DFT results

r²SCAN+rVV10 run on Sr19In8N7 [Fm-3m] finished: first-neighbor distance r(Sr–N) = 2.48 angstrom, shortest In–In distance = 3.14 angstrom
DFT-r2SCAN run on CePd2As2 [I4/mmm, tetragonal] finished: shortest As–As distance = 2.50 angstrom, first-neighbor distance r(Pd–As) = 2.54 angstrom, first-neighbor distance r(Ce–As) = 3.27 angstrom
DFT-r2SCAN run on Ho3CuSiS7 [P63, hexagonal] finished: first-neighbor distance r(Si–S) = 2.10 angstrom, first-neighbor distance r(Cu–S) = 2.22 angstrom, first-neighbor distance r(Ho–S) = 2.74 angstrom
DFT-r2SCAN run on double perovskite LiBa2ReO6 finished: first-neighbor distance r(Re–O) = 1.88 angstrom, first-neighbor distance r(Li–O) = 2.18 angstrom, first-neighbor distance r(Ba–O) = 2.88 angstrom
DFT-r2SCAN run on collinsite (Ca2Mg(PO4)2·2H2O) finished: first-neighbor distance r(H–O) = 0.99 angstrom, first-neighbor distance r(P–O) = 1.52 angstrom, first-neighbor distance r(Mg–O) = 2.00 angstrom, first-neighbor distance r(Ca–O) = 2.36 angstrom
r²SCAN+U run on LiFeP2O7 [P21, monoclinic] finished: first-neighbor distance r(P–O) = 1.51 angstrom, first-neighbor distance r(Li–O) = 1.94 angstrom, first-neighbor distance r(Fe–O) = 1.96 angstrom
DFT-r2SCAN run on PrNbO4 [C2/c] finished: first-neighbor distance r(Nb–O) = 1.85 angstrom, first-neighbor distance r(Pr–O) = 2.45 angstrom
DFT-r2SCAN run on UN2 [Fm-3m, cubic] finished: first-neighbor distance r(U–N) = 2.28 angstrom
DFT-r2SCAN run on PdRhF6 [R-3, rhombohedral] finished: first-neighbor distance r(Rh–F) = 1.96 angstrom, first-neighbor distance r(Pd–F) = 2.06 angstrom
DFT-r2SCAN run on CaN2 [I4/mmm] finished: shortest N–N distance = 1.26 angstrom, first-neighbor distance r(Ca–N) = 2.35 angstrom
DFT-r2SCAN run on Bi2PdO4 [P4/ncc, tetragonal] finished: first-neighbor distance r(Pd–O) = 2.02 angstrom, first-neighbor distance r(Bi–O) = 2.15 angstrom
DFT-r2SCAN run on EuIrSn2 [Cmcm, orthorhombic] finished: first-neighbor distance r(Ir–Sn) = 2.74 angstrom, first-neighbor distance r(Eu–Ir) = 3.11 angstrom
DFT-r2SCAN run on SrCaO2 [I41/amd, tetragonal] finished: first-neighbor distance r(Ca–O) = 2.38 angstrom, first-neighbor distance r(Sr–O) = 2.50 angstrom
DFT-r2SCAN run on ZrNi4P2 [P42/mnm, tetragonal] finished: first-neighbor distance r(Ni–P) = 2.24 angstrom, first-neighbor distance r(Zr–P) = 2.73 angstrom
DFT-r2SCAN run on NaPF6 [Fm-3m, cubic] finished: first-neighbor distance r(P–F) = 1.61 angstrom, first-neighbor distance r(Na–F) = 2.27 angstrom
r²SCAN+rVV10 run on HgIn2Se4 [I-4] finished: first-neighbor distance r(In–Se) = 2.60 angstrom, first-neighbor distance r(Hg–Se) = 2.67 angstrom